DFT results

Q: What does PBEsol give for a neutral vacancy on the Ag sublattice (V_Ag) (next to 8 Ag and 4 Au) in monoclinic Ag3Au [C2/m, #12] (36-atom supercell)?
A: The electronic density of states near the Fermi level (within about 0.4 eV) is 0.268 states/eV per atom.

Task: estimate the PBEsol result for cubic Ru2MnW [Fm-3m, #225].
Answer: electronic density of states near the Fermi level (within about 0.4 eV) 0.592 states/eV per atom, spin polarisation in the vicinity of the Fermi level 20.12 % and max. atomic spin moment ms 3.530 μ_B

Task: estimate the mBEEF result for orthorhombic Ti2ZrSc6Mg6 [Fmmm, #69].
Answer: electronic density of states near the Fermi level (within about 0.4 eV) 0.834 states/eV per atom

Task: estimate the BEEF-vdW result for a H dopant on an O site (H_O) in hexagonal zirconium monoxide (1 in every 18 substituted).
Answer: electronic density of states near the Fermi level (within about 0.4 eV) 0.206 states/eV per atom

Task: estimate the PBEsol result for orthorhombic CuFe4Ni3 [Cmmm, #65].
Answer: electronic density of states near the Fermi level (within about 0.4 eV) 0.805 states/eV per atom, spin polarisation in the vicinity of the Fermi level -38.18 %, shear modulus (VRH average) 95.07 GPa, polycrystalline Young's modulus (Hill) 246.4 GPa, highest phonon frequency at q = 0 for the cell used in the calculation 297.9 cm^-1 and max. atomic spin moment ms 2.577 μ_B

Q: What does PBEsol give for a neutral vacancy on the O sublattice (V_O) (next to 2 Mg and 4 Ni) in tetragonal Ni2CuMg5O8 [P4/mmm, #123] (32-atom supercell)?
A: The electronic density of states near the Fermi level (within about 0.4 eV) is 0.266 states/eV per atom, the spin polarisation in the vicinity of the Fermi level is -7.87 %, the total spin magnetic moment of the cell is 3.099 μ_B and the max. atomic spin moment ms is 1.132 μ_B.

Task: estimate the HSE06 result for a Hg dopant on a Ga site (Hg_Ga) in tetragonal ordered YZn2Ga0.5Al1.5 [P-4m2, #115] (1 in every 4 substituted).
Answer: electronic density of states near the Fermi level (within about 0.4 eV) 0.229 states/eV per atom

Q: What does r2SCAN+SOC give for La2Rh4GaSn3 [C222]?
A: The electronic density of states near the Fermi level (within about 0.4 eV) is 0.667 states/eV per atom.

Q: What does HSE06 give for orthorhombic Ni5B3 [Fmmm, #69]?
A: The electronic density of states near the Fermi level (within about 0.4 eV) is 0.309 states/eV per atom.

Task: estimate the r2SCAN+rVV10 result for a neutral N vacancy (next to 4 Hf and 2 V) in Hf3VCN3 [Amm2] (32-atom cell).
Answer: electronic density of states near the Fermi level (within about 0.4 eV) 0.267 states/eV per atom, spin polarisation in the vicinity of the Fermi level 10.40 %, total spin magnetic moment of the cell 6.176 μ_B and max. atomic spin moment ms 1.544 μ_B

Task: estimate the PBEsol result for cubic InCu4Yb [F-43m, #216] (remark: doubtful: the average over energy may be far from the value at the Fermi level itself, and can even change the other way).
Answer: electronic density of states near the Fermi level (within about 0.4 eV) 1.798 states/eV per atom

Q: What does HSE06 give for orthorhombic WNbV2Te8 [Pmm2, #25] (remark: doubtful: the cells may be in different spin or electronic states, so their differences needn't come from the stated change)?
A: The electronic density of states near the Fermi level (within about 0.4 eV) is 0.248 states/eV per atom, the spin polarisation in the vicinity of the Fermi level is 1.66 % and the max. atomic spin moment ms is 1.912 μ_B.

Task: estimate the PBEsol result for tetragonal ordered Sr0.5Ca0.5AgF4 [I422, #97].
Answer: electronic density of states near the Fermi level (within about 0.4 eV) 0.443 states/eV per atom and alloy formation enthalpy from the I4/mcm parent compounds CaAgF4 and SrAgF4 2.715 meV atom⁻¹

Task: estimate the optB86b-vdW result for a neutral Mo-on-Ti antisite (Mo_Ti) in tetragonal BiMoTi2 [P4/mmm, #123] (32-atom supercell).
Answer: electronic density of states near the Fermi level (within about 0.4 eV) 0.796 states/eV per atom

Task: estimate the AM05 result for a neutral Fe-on-Ba antisite (Fe_Ba) in tetragonal Ba2FeTaO6 (barium iron tantalate) [P4/mmm, #123] (30-atom supercell) (remark: not the ground state).
Answer: electronic density of states near the Fermi level (within about 0.4 eV) 0.315 states/eV per atom, spin polarisation in the vicinity of the Fermi level -58.66 %, total spin magnetic moment of the cell 16.88 μ_B and max. atomic spin moment ms 3.667 μ_B

Task: estimate the PBEsol result for a neutral Ga vacancy (5-fold site) in Y2Ni4Ga3Si [P-4m2] (30-atom cell).
Answer: electronic density of states near the Fermi level (within about 0.4 eV) 0.655 states/eV per atom

Q: What does MS2 give for a neutral Ga-on-Rh antisite (Ga_Rh) in trigonal Ga3PdRh2Sc3 [P31m, #157] (27-atom supercell)?
A: The electronic density of states near the Fermi level (within about 0.4 eV) is 0.598 states/eV per atom.

Task: estimate the HSE06 result for a Ga dopant on an Al site (Ga_Al) (site 4 of 5) in trigonal Al5Cu5Ag2 [P3m1, #156] (20% Ga substitution).
Answer: electronic density of states near the Fermi level (within about 0.4 eV) 0.264 states/eV per atom

Q: What does HISS give for a S dopant on a B site (S_B) in monoclinic Mg2B [C2/m, #12] (1 in every 18 substituted)?
A: The electronic density of states near the Fermi level (within about 0.4 eV) is 0.248 states/eV per atom.

Q: What does HSE06 give for an In dopant on a vanadium site (In_V) in A15 V3Ge [Pm-3n, #223] (1 in every 24 substituted)?
A: The electronic density of states near the Fermi level (within about 0.4 eV) is 0.581 states/eV per atom.

Task: estimate the MGGAC result for Cu substituting for Pd in Nb2Pd [P4/nmm] (1 in 8).
Answer: electronic density of states near the Fermi level (within about 0.4 eV) 0.802 states/eV per atom

Q: What does rev-vdW-DF2 give for an I dopant on a Se site (I_Se) (next to 1 Nb and 2 Zr) in a sheet of NbZr2Se6 (1 in every 18 substituted) (remark: doubtful: the cells may differ in a second way, such as a distortion that only some of them made, so their differences needn't come from the stated change)?
A: The electronic density of states near the Fermi level (within about 0.4 eV) is 0.476 states/eV per atom.

Task: estimate the PBEsol result for W substituting for Ti in TiNb2TaC4 [P4/mmm] (25% W).
Answer: electronic density of states near the Fermi level (within about 0.4 eV) 0.345 states/eV per atom

Q: What does TM give for trigonal ordered Hf0.5Zr0.25Ti0.25N [P3m1, #156]?
A: The electronic density of states near the Fermi level (within about 0.4 eV) is 0.287 states/eV per atom.